Simulation summary

Compound & Symmetry & System & Functional & Remark & Result \\
\hline
BAs & F-43m & in shear on (001) along [100], other stresses relaxed & r2SCAN meta-GGA & - & shortest B–As bond length at peak stress among bonds present in the unstrained crystal 2.01 angstrom; max. B-As interatomic distance at max. stress (zero-strain neighbor list) 2.29 angstrom \\
bare (101) surface of anatase TiO$_2$ & - & ordered monolayer of the thiol C12H10S (R-SH → RS* + H*, R = biphenyl-4-yl, H* on a surface anion) & optB88-vdW on rev-vdW-DF2 geometries & not checked against measurements; a small difference, which magnifies errors; at one density or more, protons moved, so the layer isn't quite the equation's product & reaction energy per additional molecule as coverage goes from 3.45 to 5.17 nm⁻² (negative if favourable) -0.4 eV \\
the gas-phase abstraction SiH3N(CH3)2 + CF3 → SiH2N(CH3)2 + CHF3 & - & - & PW6B95-D3(BJ)//ωB97X-D3(BJ) & the same calculation in ωB97M-V missed its lab check on activation energies & enthalpy of activation at 298 K (doublet pathway, from separated reactants) 4.3 kJ mol⁻¹ \\
HCOO adsorbed on Mo(321) precovered with 3.6 N(CH3)2 per nm² & - & 1.11 nm² cell & RPBE//rev-vdW-DF2 & the same calculation in rev-vdW-DF2 missed its lab check on clean surfaces & formation energy w.r.t. H$_2$O(g) + CH$_4$(g) + H$_2$(g) 1.31 eV; coverage-induced change in adsorption energy from the clean surface (positive if weaker) 1.03 eV \\